DFT results

Calculations on ZnGa2S2TeSe (space group P1) with SevenNet-l3i5 (machine-learned potential) yield an E_form of -0.6 eV per atom.
With GGA-PBEsol, we obtain for FeSn (space group C2/m) (no spin) a DOS within ~0.4 eV of EF of 1.509 states/eV per atom and an energy difference E − E(FM start) of 216.4 meV per Fe atom.